Calculated properties

LAK on r²SCAN geometries run on a-InGaZnO₄, In atom (neighbours O at 2.09, 2.10, 2.11, 2.18 and 2.30 Å; nearest metal Ga at 2.99 Å; 5.13 Å from the defect) at an O vacancy (charge +1; the missing O was bonded to 1 In, 2 Ga and 1 Zn; nearest metals Ga at 2.0 Å, In at 2.4 Å, Ga at 2.5 Å, Ga at 2.8 Å and Zn at 2.9 Å) (remark: not checked against measurements; a learned potential made the glass; it may ionize in a larger cell; the isotropic part lacks core polarization; this form is never the stable one in HSE06) finished: isotropic ¹¹⁵In hyperfine coupling = 156 MHz, principal ¹¹⁵In hyperfine value (smallest in size) = 150 MHz, principal ¹¹⁵In hyperfine value (middle in size) = 151 MHz, principal ¹¹⁵In hyperfine value (largest in size) = 166 MHz